Calculated properties

Crystal; Space group; Case; Method; Remark; Result; experiment
HfTaSnTe6; #156; uniaxially strained by +2% along [11-20]; HSE06+D3(BJ); -; density of electronic states g(E) within roughly 0.2 eV on either side of the Fermi level 0.253 states/eV per atom; -
Ti6CoS2; P-62m; -; vdW-DF-C09; -; density of electronic states g(E) within roughly 0.2 eV on either side of the Fermi level 0.685 states/eV per atom; -
ZrIr2Au; #123; -; PBEsol; -; "density of electronic states g(E) within roughly 0.2 eV on either side of the Fermi level 0.738 states/eV per atom; average Fermi velocity 3.443 10⁵ m/s; VRH shear modulus G 123.8 GPa; Young's modulus (Voigt–Reuss–Hill average) 319.8 GPa; C11 377.9 GPa; C12 185.2 GPa"; -
La2NiAuGe4; #38; -; mBEEF; -; density of electronic states g(E) within roughly 0.2 eV on either side of the Fermi level 0.331 states/eV per atom; -
Mo6AlSi; #123; lattice parameters set to Fe6AlSi values; LAK; -; density of electronic states g(E) within roughly 0.2 eV on either side of the Fermi level 0.604 states/eV per atom; -
Hf2VS4Te2; #156; -; r2SCAN; -; "density of electronic states g(E) within roughly 0.2 eV on either side of the Fermi level 0.360 states/eV per atom; electron spin polarization in an energy window around E_F 59.93 %; largest atomic spin magnetic moment 1.601 μ_B"; -
Ni2MnGa; Fm-3m; -; r2SCAN; -; "density of electronic states g(E) within roughly 0.2 eV on either side of the Fermi level 0.696 states/eV per atom; average Fermi velocity 4.208 10⁵ m/s; electron spin polarization in an energy window around E_F -49.55 %; largest atomic spin magnetic moment 3.743 μ_B"; ordered moment = 2.27 μB (for Mn, 230 K, Mn on Mn site)
TlInSe; #12; -; SCAN; -; density of electronic states g(E) within roughly 0.2 eV on either side of the Fermi level 0.148 states/eV per atom; -
Ca5Au4Mg; #123; uniaxially strained by +2.4% along [001]; HSE06; -; density of electronic states g(E) within roughly 0.2 eV on either side of the Fermi level 0.479 states/eV per atom; -
SbSe2; #164; -; r2SCAN+D3(BJ); -; "density of electronic states g(E) within roughly 0.2 eV on either side of the Fermi level 0.532 states/eV per atom; average Fermi velocity 4.743 10⁵ m/s; relative total energy (C2/m phase taken as zero) 53.93 meV/atom"; -
BaCo3Cu2; #191; -; TM; -; "density of electronic states g(E) within roughly 0.2 eV on either side of the Fermi level 0.761 states/eV per atom; electron spin polarization in an energy window around E_F -64.96 %; largest atomic spin magnetic moment 1.507 μ_B"; -
TiCoPtAl; I-4m2; -; r2SCAN; -; "density of electronic states g(E) within roughly 0.2 eV on either side of the Fermi level 0.326 states/eV per atom; average Fermi velocity 2.811 10⁵ m/s"; -
V3Cu; #221; lattice parameters set to V3Au values; PBEsol; -; "density of electronic states g(E) within roughly 0.2 eV on either side of the Fermi level 1.754 states/eV per atom; average Fermi velocity 2.137 10⁵ m/s"; -
ordered Mg0.875Zn0.125; #187; uniaxially strained by +1% along [1-100]; LDA; doubtful; density of electronic states g(E) within roughly 0.2 eV on either side of the Fermi level 0.296 states/eV per atom; -
FePd2PtNi4; #47; lattice parameters set to FeCo2PtNi4 values; optB86b-vdW; -; "density of electronic states g(E) within roughly 0.2 eV on either side of the Fermi level 1.163 states/eV per atom; electron spin polarization in an energy window around E_F -45.63 %; largest atomic spin magnetic moment 2.795 μ_B"; -
MgTiZn; #129; -; HSE06; -; density of electronic states g(E) within roughly 0.2 eV on either side of the Fermi level 0.491 states/eV per atom; -